DFT results

Within PET-OMAD-S+D3(BJ) (machine-learned potential), NaLiS [P6_3/mmc, #194] (remark: without LO-TO splitting) is found to have a highest optical phonon frequency at Γ of 464 cm-1.
NaCrO2 (sodium chromite) [C2/m, #12] ((001) biaxial strain, ε = +3%) was studied in LDA, where its maximum local spin moment equals 2.502 μ_B.
Within r2SCAN, Ti6TaVC4 [Cm, #8] is found to have a N(E) within ~0.4 eV of EF of 0.601 states/eV per atom.
Within PBEsol, Ge2SbPO [Cm, #8] ((100) biaxial strain, ε = -1.5%) is found to have a calculated electronic band gap of 0.00 eV.